DFT results

Formula; Space group; System; Method; Remark; Result
TiPdTe₄; P3̄m1; Ni(Pd) center, 1/4 substitution; HSE06; doubtful: it includes the strain energy of another functional's geometry; energy of substitution 0.25 eV
Ga₆P₃As₂Sb; Pm; Sb(As)[0] center (site 1 of 2), 24-atom host supercell, chemical potentials taken from the elemental phases; HSE06; doubtful: it includes the strain energy of another functional's geometry; formation energy E_f 0.69 eV
Sr₃Cu₃Zn₈; Immm; Al(Zn) center (4-fold site), 12.5% Al substitution; r²SCAN; -; electronic density of states near the Fermi level (within about 0.4 eV) 0.396 states/eV per atom
YNiSiN; P4/nmm; (100) surface, 5.4 Å film; mBEEF; -; electron work function 3.54 eV
TaRh2Ga; P4/mmm; (110) surface, 4.1 Å film; r²SCAN; -; calculated band gap E_g 0.00 eV
Zr₄RhCu₃; R3̄m; -; optB88-vdW; -; electronic density of states near the Fermi level (within about 0.4 eV) 0.883 states/eV per atom
Ge₁₁Si; R3; V(Ge)[0] center (site 3 of 7), Si-rich environment, 48 atoms per supercell; PBEsol; -; formation energy E_f 2.38 eV
Ru₈GeSi₇; P4/mmm; -; LAK; -; electronic density of states near the Fermi level (within about 0.4 eV) 0.150 states/eV per atom
Ta2Mo2C3; P-1; neutral Ta-on-Mo antisite, 28-atom cell; r²SCAN; -; electronic density of states near the Fermi level (within about 0.4 eV) 0.369 states/eV per atom
monoclinic digallium trisulfide; -; Pb(Ga) center (site 2 of 2), 1/12 substitution; HSE06; doubtful: it includes the strain energy of another functional's geometry; energy of substitution 2.37 eV
Mg₉Si₅; P6₃/m; Ir(Si) center (site 1 of 3), 1/10 substitution; r²SCAN; -; "lattice parameter a 7.187 Å; cell length c 12.08 Å; average bond length at the dopant site (9 nearest neighbors) 2.692 Å; per-atom volume change ΔV/V_0 -0.424 %"
chalcopyrite copper aluminium ditelluride; -; Ti(Cu) center, 1/8 substitution; PBEsol; -; energy of substitution 1.45 eV
Ca₅ZnIn₄(110); P4/mmm; 8.0-Å-thick slab; HSE06; -; calculated band gap E_g 0.00 eV
Ta3WC3; R3m; -; PBEsol; -; calculated band gap E_g 0.00 eV
Sc3NiAl3Si2; -; (10-10) film, about 11 Å thick (on the ordered crystal's own axes), with Mg for the outermost Sc; mBEEF; -; electron work function 4.02 eV
Pd₂Ni; Immm; -; MEAM (force field); -; bulk modulus 190 GPa
Cu₆InSn; P6̄m2; Zn(Cu) center (site 2 of 2), 1/18 substitution; HSE06; -; electronic density of states near the Fermi level (within about 0.4 eV) 0.216 states/eV per atom
ScMnPd₆; P4/mmm; -; PBEsol+DMFT; -; "largest long-lived d-shell local moment in the paramagnetic state 4.127 μ_B; largest equal-time local magnetic moment of any d shell 4.204 μ_B"
Mg₂Ni₄C(001); I4₁/amd; 16.8-Å-thick slab; BEEF-vdW; -; electron work function 4.15 eV
NaPS₃; P2₁/m; O(S) center (site 3 of 5), 1/24 substitution; HSE06; -; "lattice parameter a 6.893 Å; unit-cell parameter b 7.971 Å; cell length c 9.011 Å; mean nearest-neighbor distance d_NN of the dopant site 1.499 Å; per-atom volume change ΔV/V_0 -2.107 %"
RbCaBrI2; P21/m; (010) surface, 9.2 Å film; PBEsol+D3(BJ); -; CBM depth below vacuum 2.26 eV
Au8AgZn6; -; (0001) film, about 11 Å thick (on the ordered crystal's own axes), with Pd for the outermost Au; HSE06; -; calculated band gap E_g 0.00 eV
Cd2SnO4; Pbam; neutral Sn vacancy, 28-atom cell, from the pure elements; r²SCAN; -; formation energy E_f 11.40 eV
Ti₆C₅O; C2/m; V(Ti)[0] center (site 2 of 2), 36-atom supercell; HISS; -; electronic density of states near the Fermi level (within about 0.4 eV) 0.123 states/eV per atom
Cu₅GaAl₂(100); I4/mmm; 8.4-Å-thick slab; r²SCAN; -; electronic density of states near the Fermi level (within about 0.2 eV) 0.293 states/eV per atom
FePt₂Ni₈; -; film with its surfaces parallel to the (100) planes, thickness ≈ 12 Å, indices referred to the ordered cell, Pd substituted for the outermost Pt; HSE12s; -; net spin moment 1.04 μB/atom
Hf₄MnRh₃(110); P4/mmm; 11.4-Å-thick slab; r²SCAN; -; electronic density of states near the Fermi level (within about 0.2 eV) 0.538 states/eV per atom
Ca3Zn2Ge4; C2/m; -; HSEsol; -; electronic density of states near the Fermi level (within about 0.2 eV) 0.153 states/eV per atom
Ti5AuIn4; P4/mmm; (110) surface, 8.3 Å film; PBEsol; -; surface energy per unit area 1.48 J/m²
NbCo₂Al₃; P4/mmm; -; MS-PBEl; doubtful: it includes the strain energy of another functional's geometry; formation energy -0.53 eV atom⁻¹
CoCrS2Br2; P21/m; sheet, 1 layer; rev-vdW-DF2; -; ionization energy 5.93 eV
BiIn₂SbTe₆; -; V(Te)[0] center (site 5 of 6) in a sheet, 20-atom host supercell, chemical potentials taken from the elemental phases; PBEsol; -; formation energy E_f 1.05 eV